Simulation summary

Ni [No. 225], Br bound to a monovacancy, ferromagnetic, Br with 12 Ni neighbors / PBEsol on rescaled RPBE geometries (remark: not checked against measurements; the small cell strains the interstitial, raising its energy) / ZPE-uncorrected E_bind(Br_i–vacancy) with attraction taken as positive: 5.56 eV / ZPE-corrected binding energy E_b between interstitial Br and the vacancy (RPBE ZPE, positive when binding is favourable): 5.59 eV